With optB88-vdW//r2SCAN+rVV10, we obtain for the reaction [C4H7O2]* + Hf(NMe2)4 → NMe2* + [C4H7O2]Hf(NMe2)3* (Hf(NMe2)4 = tetrakis(dimethylamido)hafnium) at a full inhibitor layer of butanoic acid (bound by nPrCOOH + OH* → C4H7O2* + H2O; 5.0 per nm²), less one molecule per cell, on amorphous HfO2 with 6.7×10¹⁴ OH/cm² (supercell area of 1.19 nm²) (remark: not checked against measurements; one patch of a glass that a learned potential made) a ΔE_rxn (separated reactants → adsorbed products) of 1.59 eV. With r2SCAN+rVV10, we obtain for the reaction [C2H6N]* + WCl5 → Cl* + [C2H6N]WCl4* at a full inhibitor layer of bis(dimethylamino)dimethylsilane (bound by SiMe2(NMe2)2 → SiC4H12N* + C2H6N*; 1.1 per nm²) on bare (100) face of TiN (supercell area of 1.78 nm²) (remark: not checked against measurements; other bonds change too) a reaction energy to the fully separated products, referenced to the separated reactants of -1.46 eV. Calculations on the reaction RuCpEt(CO)2 → Ru(C5H5)Et(CO)* + CO (RuCpEt(CO)2 = dicarbonyl(cyclopentadienyl)(ethyl)ruthenium) at a full inhibitor layer of bis(dimethylamino)dimethylsilane (bound by SiMe2(NMe2)2 + H* → SiC4H12N* + C2H7N; 2.1 per nm²), less one molecule per cell, on amorphous SiO2 with 4.1×10¹⁴ OH/cm² (supercell area of 1.45 nm²) with HSE06-D3(BJ)//r2SCAN+rVV10 (remark: not checked against measurements; a product has no bond to the surface, and might desorb; one patch of a glass that a learned potential made; the reference layer relaxed to a lower form; the slab has a lower form) yield a ΔE_rxn (separated reactants → adsorbed products) of 1.35 eV and a reaction energy to the fully separated products, referenced to the separated reactants of 1.82 eV. With optB88-vdW//r2SCAN+rVV10, we obtain for the reaction Ru(EtCp)2 → C14H17Ru* + H* (by C-H scission; Ru(EtCp)2 = bis(ethylcyclopentadienyl)ruthenium) at a full inhibitor layer of acetone (bound by acetone → C3H5O* + ½ H2; 4.4 per nm²) on bare Ru(0001) (1.57 nm² cell) (remark: not checked against measurements; the inhibitors move aside, over an unknown barrier) a ΔE_rxn (separated reactants → adsorbed products) of 0.72 eV. With rev-vdW-DF2//r2SCAN+rVV10, we obtain for the reaction Si2Cl6 → Si2Cl5* + Cl* at a full inhibitor layer of aniline (bound by aniline → C6H6N* + ½ H2; 2.7 per nm²) on clean W(110) (supercell area of 1.48 nm²) (remark: not checked against measurements; the inhibitors move aside, over an unknown barrier) a ΔE_rxn (separated reactants → adsorbed products) of -0.79 eV. Calculations on the reaction Ru(chd)(CO)3 → Ru(chd)(CO)2* + CO* (Ru(chd)(CO)3 = tricarbonyl(1,3-cyclohexadiene)ruthenium) at a full inhibitor layer of pyridine (bound by pyridine → C5H4N* + ½ H2; 4.7 per nm²), less one molecule per cell, on clean Cu(111) (supercell area of 1.48 nm²) with r2SCAN+rVV10 (remark: not checked against measurements; the inhibitors move aside, over an unknown barrier) yield a ΔE_rxn (separated reactants → adsorbed products) of 0.60 eV.